DFT results

HSE predicts that orthorhombic PbCu2O3 (space group Cmmm) has a θ_D from the mean sound velocity of 318.5 K. WC predicts that tetragonal Hf3NbC4 (space group P4/mmm) has a N(E) within ~0.2 eV of E_F of 0.212 states/eV per atom. GGA-PBEsol gives orthorhombic Rb2PdF3Br (space group Amm2) a volume of 22.4 Å³/atom. GGA-PBEsol predicts that Ba2CuAgO3 (space group Cm) has an arithmetic mean of the Voigt and Reuss shear moduli of 17.25 GPa, a VRH Young's modulus of 46.28 GPa, a highest Γ-point phonon frequency of the simulation cell of 691.1 cm⁻¹, a ΔE_mix vs. C2/m Ba2Cu2O3 and C2/m Ba2Ag2O3 of 5.991 meV/atom, a Poisson's ratio ν_H in the Hill approximation of 0.341 and a v_L (polycrystal) of 3.603 km s⁻¹. HSE gives orthorhombic Ta3Ag2 (space group Fmmm) a volume of 17.6 Å³/atom. HSE gives rhombohedral CsLaTe2 (space group R3m) a heat of formation of -1.70 eV atom⁻¹. GGA-PBEsol gives SrZrF6 (space group Fm-3m) (remark: without LO-TO splitting) a maximum zone-center phonon frequency (no LO-TO splitting) of 611 cm⁻¹. r²SCAN predicts that rhombohedral Na4ZnAs2 (space group R-3m) has a harmonic average of the effective mass of holes over crystal directions of 0.760 m0. PET-OMAD-S (machine-learned potential) gives orthorhombic Y2AlSi2 (space group Immm) (-1% isotropic strain within the (001) plane) a lowest Γ-point phonon frequency excluding acoustic modes (imaginary reported as negative) of 120.7 cm⁻¹. PET-MAD-S 1.6 (machine-learned potential) gives trigonal In3Ga2AlN6 (space group P3m1) an arithmetic mean of the Voigt and Reuss shear moduli of 74.46 GPa, a VRH Young's modulus of 194.1 GPa, a second-order elastic constant C11 of 267.9 GPa, a second-order elastic constant C12 of 114.5 GPa, a second-order elastic constant C13 of 99.59 GPa and a second-order elastic constant C33 of 318.9 GPa. HSE predicts that cubic MgYCu4 (space group F-43m) has a N(E) within ~0.2 eV of E_F of 0.367 states/eV per atom. MACE-MPA-0 (machine-learned potential) gives tetragonal SrLaRu2Sn2 (space group P4mm) an arithmetic mean of the Voigt and Reuss shear moduli of 25.91 GPa, a VRH Young's modulus of 66.15 GPa, a second-order elastic constant C11 of 96.14 GPa, a second-order elastic constant C12 of 38.77 GPa, a second-order elastic constant C13 of 28.28 GPa and a second-order elastic constant C33 of 69.70 GPa. Experiment gives AlCu3 (phase not stated) a formation enthalpy of -16.8 kcal/mol, or -0.182 eV/atom (298 K). PET-OMat-S (machine-learned potential) predicts that tetragonal AlCu3 (space group P4/mmm) has a heat of formation of -0.18 eV atom⁻¹. r²SCAN gives CaMgTl2BrCl5 (space group P1) (remark: doubtful: the cells may differ in a second way, such as a distortion that only some of them made, so their differences needn't come from the stated change) a volume of 27.5 Å³/atom. OFR2 predicts that orthorhombic TaV2Si6 (space group C222) (remark: doubtful: it includes the strain energy of another functional's geometry) has a heat of formation of -0.42 eV atom⁻¹. HSE12s predicts that orthorhombic LaInGaAl2 (space group Cmcm) has a N(E) within ~0.4 eV of E_F of 0.405 states/eV per atom, a highest Γ-point phonon frequency of the simulation cell of 289.5 cm⁻¹ and a ΔE_mix vs. I4/mmm LaGa2Al2 and I4/mmm LaIn2Al2 of 4.907 meV/atom. PBEsol+DMFT predicts that orthorhombic Ru5Ga (space group Cmmm) has a maximum long-time d-shell magnetic moment in the paramagnetic phase of 0.299 Bohr magnetons, a largest equal-time local magnetic moment of any d shell of 1.583 Bohr magnetons and a quasiparticle mass enhancement factor m*/m_b of 1.256. GGA-PBEsol gives monoclinic Ge4Si3C (space group Pm) (-3.6% (100) biaxial strain, out-of-plane dimension fixed) (remark: without LO-TO splitting) a maximum zone-center phonon frequency (no LO-TO splitting) of 626 cm⁻¹. HSE gives B19 VPt (space group Pmma) (+4.5% uniaxial strain along [001], other dimensions held) a lowest Γ-point phonon frequency excluding acoustic modes (imaginary reported as negative) of -74.87 cm⁻¹. HSE predicts that cubic Cs2NaAsF6 (space group Fm-3m) has a volume of 17.9 Å³/atom. vdW-DF-cx gives rhombohedral Pt3Te5Se (space group R3) a calculated band gap of 0.00 eV. r2SCAN+rVV10 gives SnIn2Se4 (space group R-3m) (remark: without LO-TO splitting) a maximum zone-center phonon frequency (no LO-TO splitting) of 199 cm⁻¹. r²SCAN gives monoclinic Ag2CdSnSTe3 (space group Cm) an a-axis lattice constant of 8.780 Å, a length of lattice vector b of 8.970 Å, a c of 7.687 Å, a density ρ of 5.712 g/cm³, a mean NN distance of 2.617 Å and a lattice parameter β (conventional cell) of 124.2 deg. GGA-PBEsol gives orthorhombic Pb2CdS3 (space group Cmcm) a harmonic average of the effective mass of holes over crystal directions of 0.382 m0.